DFT results

Q: What does r²SCAN+U give for Mg2NiTaO6 in R3 (remark: the magnetic order is undecided)?
A: The largest atomic moment is 1.71 μB, the magnetisation is 0.11 T and the lead of parallel spins over the best other order is 0.0 meV per magnetic atom.

Task: estimate the DFT (r2SCAN) result for Fe5Al8 in I-43m (remark: the magnetic order is undecided).
Answer: largest atomic moment 2.18 μB and size of the spin polarisation at Fermi level 16 %

Task: estimate the DFT-PBE result for thiospinel Ti₂MgS₄.
Answer: largest atomic moment 0.68 μB, magnetisation 0.15 T, size of the spin polarisation at Fermi level 73 % and lead of parallel spins over the best other order 5 meV per magnetic atom

Q: What does DFT (r2SCAN) give for Cm2SeF4 in R-3m?
A: The largest atomic moment is 6.46 μB, the magnetisation is 0.00 T and the lead of parallel spins over the best other order is -3 meV per magnetic atom.

Task: estimate the DFT (r2SCAN) result for Fe₃Li₃Te₂O₁₂ in P1, no. 1.
Answer: largest atomic moment 3.84 μB, magnetisation 0.28 T and lead of parallel spins over the best other order -116 meV per magnetic atom

Q: What does DFT-PBEsol give for SrCuF4 in I4/mcm?
A: The largest atomic moment is 0.70 μB, the magnetisation is 0.00 T and the lead of parallel spins over the best other order is -3 meV per magnetic atom.

Q: What does r²SCAN+rVV10 give for CaMn7O12 in Im-3?
A: The largest atomic moment is 3.37 μB, the magnetisation is 1.59 T, the size of the spin polarisation at Fermi level is 100 % and the lead of parallel spins over the best other order is 29 meV per magnetic atom.

Q: What does r²SCAN+U give for TiCr₃O₆ in P1, no. 1?
A: The largest atomic moment is 2.41 μB, the magnetisation is 0.23 T and the lead of parallel spins over the best other order is -33 meV per magnetic atom.

Q: What does DFT (r2SCAN) give for FeMnLu in P-3m1, no. 164 (remark: the magnetic order is undecided)?
A: The largest atomic moment is 3.51 μB, the magnetisation is 0.00 T, the size of the spin polarisation at Fermi level is 5 % and the lead of parallel spins over the best other order is -113 meV per magnetic atom.

Task: estimate the DFT (r2SCAN) result for CrCu₆O₈Br in Fm-3m, no. 225.
Answer: largest atomic moment 2.07 μB, magnetisation 0.19 T, size of the spin polarisation at Fermi level 32 % and lead of parallel spins over the best other order -30 meV per magnetic atom

Q: What does r²SCAN+U give for MnF3 in I4122?
A: The largest atomic moment is 3.27 μB, the magnetisation is 0.00 T and the lead of parallel spins over the best other order is -7 meV per magnetic atom.
In the lab, MnF3 (monoclinic, C2/c) shows an ordered moment of 4 μB (for Mn, neutron diffraction).

Q: What does PBE0 give for Ba₃Ni₂O₁₂P₂ in C2/m, no. 12?
A: The largest atomic moment is 0.81 μB and the magnetisation is 0.04 T.